Computed values

compound & space group & method & remark & formation energy [eV per atom] \\
\hline
trigonal W$_{2}$MoCo$_{2}$Si$_{4}$ & P3m1 & optB86b-vdW & doubtful: it includes the strain energy of another functional's geometry & -0.02 \\